| formula | symmetry | system | theory | average Mössbauer isomer shift (IS) referenced to CaSnO3 or SnO2 [mm/s] |
|---|---|---|---|---|
| PdAuSn4 | #14 | 119Sn Mössbauer parameters | r²SCAN | 2.37 |
| Sn2(SO4)F2·H2O | #14 | 119Sn Mössbauer parameters | r2SCAN+rVV10 | 3.77 |